H-covered AlN(000-1), reaction AlCl3(g) + H* → AlCl2* + HCl(g) (exchange with a surface group; the molecule's Cl atom bonds to the surface group's H atom, and the rest of the molecule stays on the surface) at a surface N atom, 3/4 of top-layer atoms capped by H, 1.00 nm² supercell
functional: r²SCAN+rVV10
remark: its k-points omit Γ, so the gap may be too wide
calculated pre-reaction bandgap of the thin slab with surface states included: 3.58 eV
calculated E_LUMO − E_HOMO of the thin slab after the step (surface states counted, any volatile product removed): 4.15 eV

oxidation of the Ge–S bond in the GeS2 cluster model GeH2(OH)-SGeH3 by H2O2 in aqueous solution, with 3 more explicit water molecules and 1 mol dm⁻³ etchant, oxidation in more than one step, not the most favourable route found
functional: LC-ωPBE-D3(BJ)/SMD//B3LYP-D4
remark: this method missed its lab check
Δ‡G at 25 °C (greatest increase from the reactants or any preceding local minimum): 186.0 kJ/mol